At the harmonic transition-state theory on rev-vdW-DF2 level, scission of surface-bound CNH2 into surface-bound NH2 and a carbon adatom on the Co/Si termination of CoSi(100) (remark: this method missed its lab check on barriers; the surface itself rearranges) shows a log10 of the backward rate constant in site⁻¹ s⁻¹ at 300 °C and unit coverages of 1.9. According to harmonic transition-state theory on r2SCAN+rVV10//rev-vdW-DF2, Al(CH3)2F(ads) → Al(CH3)2(ads) + F(ads) on the Mo(110) surface (remark: the same calculation in rev-vdW-DF2 missed its lab check on barriers) has a log10 of the backward rate constant in site⁻¹ s⁻¹ at 300 °C and unit coverages of 11.2 and a log10 of the reaction probability per gas-surface collision at 300 °C of 0.0. At the harmonic transition-state theory on r2SCAN+rVV10//rev-vdW-DF2 level, the reaction IrCl3* + Zn* → IrCl2* + ZnCl* on Ir(111) (remark: the same calculation in rev-vdW-DF2 missed its lab check on barriers; a bond is so stretched that an adsorbate may be little more than its pieces; the saddle is only one stage's, and another may be higher; DFT didn't follow the whole path) shows a log10 of the backward rate constant in site⁻¹ s⁻¹ at 300 °C and unit coverages of 5.3. According to harmonic transition-state theory on r2SCAN+rVV10//rev-vdW-DF2, the reaction Ru(cyclo[C(CH2CH2)CHCHCHCHCH])(chd)* → Ru(chd)* + cyclo[C(CH2CH2)CHCHCHCHCH]* on Ru(10-15) (chd: 1,3-cyclohexadiene) (remark: the same calculation in rev-vdW-DF2 missed its lab check on barriers; no saddle, and the path may rise further) has a log10 of the backward rate constant in site⁻¹ s⁻¹ at 300 °C and unit coverages of 2.9. According to harmonic transition-state theory on rev-vdW-DF2, SiH2Cl(ads) → SiH2(ads) + Cl(ads) on the Rh(211) surface (remark: this method missed its lab check on barriers) has a log10 of the backward rate constant in site⁻¹ s⁻¹ at 300 °C and unit coverages of 6.0. At the harmonic transition-state theory on optB88-vdW//rev-vdW-DF2 level, NH3(a) + Cl(a) → NH2(a) + HCl(a) on tetragonal MoSi2(112) (Si-terminated) (remark: the same calculation in rev-vdW-DF2 missed its lab check on barriers) shows a log10 of the backward rate constant in site⁻¹ s⁻¹ at 300 °C and unit coverages of 12.5. According to harmonic transition-state theory on rev-vdW-DF2, Pt(CH3)2* → Pt(CH3)* + CH3* on Si-terminated PtSi(011) (b < a < c) (remark: this method missed its lab check on barriers; the barrier may be too low, as DFT didn't follow the whole path; an earlier saddle may be higher) has a log10 of the backward rate constant in site⁻¹ s⁻¹ at 300 °C and unit coverages of 5.2. According to harmonic transition-state theory on rev-vdW-DF2, splitting of cyclo[CH(SiI3)CHCHCHCH]* into cyclopentadienyl* and SiI3* on C54-type TiSi2(111) with Si termination (remark: this method missed its lab check on barriers; the surface itself rearranges; a lower path, on which other bonds change too, may exist) has a log10 of the backward rate constant in site⁻¹ s⁻¹ at 300 °C and unit coverages of -2.0. According to harmonic transition-state theory on rev-vdW-DF2, the elementary step AlH(CH3)Cl* → Al(CH3)Cl* + H* at the Al/Co-terminated (110) surface of CoAl (remark: this method missed its lab check on barriers) has a log10 of the backward rate constant in site⁻¹ s⁻¹ at 300 °C and unit coverages of 11.2 and a log10 of the reaction probability per gas-surface collision at 300 °C of 0.0. At the harmonic transition-state theory on r2SCAN+rVV10//rev-vdW-DF2 level, the reaction Mo((CH3)3CNH)(NH)* → Mo((CH3)3CN)(NH)* + H* on Mo/N-terminated β-Mo2N(001) (remark: the same calculation in rev-vdW-DF2 missed its lab check on barriers; the program warned about an electronic state; the barrier may be too low, as DFT didn't follow the whole path) shows a log10 of the backward rate constant in site⁻¹ s⁻¹ at 300 °C and unit coverages of 1.6. According to harmonic transition-state theory on r2SCAN+rVV10//rev-vdW-DF2, decomposition of adsorbed Ni(CO)3 to adsorbed Ni(CO)2 and adsorbed CO on the Ni(111) surface (remark: the same calculation in rev-vdW-DF2 missed its lab check on barriers; no saddle was found on the path; a reactant or product has no intact minimum) has a log10 of the backward rate constant in site⁻¹ s⁻¹ at 300 °C and unit coverages of 13.1. According to harmonic transition-state theory on RPBE//rev-vdW-DF2, the reaction NiCl* → Ni* + Cl* on Al/Ni-terminated NiAl(110) precovered with 7.5 AlCl per nm² (0.94 nm² cell) (remark: the layer rearranges into a higher form than its reference, and a lower one may exist; an adsorbed state may be short-lived; the barrier may be far too high, as the top wasn't joined to the reactant; no saddle, as the path falls straight to the products) has a log10 of the backward rate constant in site⁻¹ s⁻¹ at 300 °C and unit coverages of 2.8.